DFT results

Within HSEsol, NaMgPS4 (space group I-4, tetragonal) is found to have an E_form of -0.9 eV per atom. Within DFT-r2SCAN, Zr2CO (space group C2/c, monoclinic) is found to have an E_form of -2.0 eV per atom.